NiRhSi$_4$ (P4/mmm) by HSE03 (remark: doubtful) => N(E) within ~0.4 eV of E$_F$ 0.196 states/eV per atom